Simulation summary

PET-OMAD-S (machine-learned potential) gives Ba₂SrSO₆ (space group Fm-3m, No. 225) a Voigt–Reuss–Hill shear modulus of 64.32 GPa, an E_Hill of 163.6 GPa, a Poisson's ratio νH in the Hill approximation of 0.272, a longitudinal wave velocity of the polycrystalline aggregate of 5.833 km/s, a transverse sound velocity vt of the polycrystalline aggregate of 3.264 km/s and a Debye temperature from elastic constants of 454.4 K. PBEsol predicts that InGaB₂N₄ (space group I-42m, No. 121) (biaxially strained by +0.8% in the (110) plane) has a lowest Γ-point phonon frequency excluding acoustic modes (imaginary reported as negative) of 201.6 cm-1, an average κL at 300 K of 33.10 W/mK and an average lattice thermal conductivity of the isotopically pure crystal at 300 K of 33.62 W/mK. r²SCAN gives Sr2AuBi (space group Fm-3m) a bulk modulus of 39 GPa. PET-OMAD-S (machine-learned potential) gives ordered Ta₀.₅Nb₁.₅Au (space group Amm2, No. 38) a bulk modulus of 180 GPa. LDA gives YAgF₄ (space group P4/mmm, No. 123) a theoretical band gap of 2.39 eV. PBEsol gives Na₂AgAuSe₂ (space group P-6m2, No. 187) (with the lattice vectors of Na₂AgAuTe₂) (remark: without LO-TO splitting) a top zone-centre optical mode of 152 cm-1. PBEsol gives Nb₃Au₂ (space group I4/mmm, No. 139) (+1.5% strain applied along the [100] axis) a lowest Γ-point phonon frequency excluding acoustic modes (imaginary reported as negative) of 95.44 cm-1. PBEsol predicts that In₄PN₃ (space group Cm, No. 8) (remark: without LO-TO splitting) has a top zone-centre optical mode of 508 cm-1. r²SCAN+D3(BJ)-ATM predicts that K₂Li₂SnTe₄ (space group C222, No. 21) (remark: without LO-TO splitting) has a top zone-centre optical mode of 342 cm-1. r²SCAN gives Cu₂CdSnSSe₃ (space group Cm, No. 8) (+2% strain applied along the [010] axis) a longest Cu bond length in the first coordination shell of 2.467 Å and a ⟨ε⊥⟩ of -0.652 %. HSE06 predicts that BaAg₂SnS₂Se₂ (space group C2, No. 5) (biaxially strained by +2% in the (001) plane) has a longest Ag bond length in the first coordination shell of 3.158 Å and an out-of-plane strain ε⊥ for the (001) orientation of -1.496 %. SevenNet-0 (machine-learned potential) predicts that LaLu₃O₄F₄ (space group Imm2, No. 44) has a volume per atom of 13.6 Å^3/atom.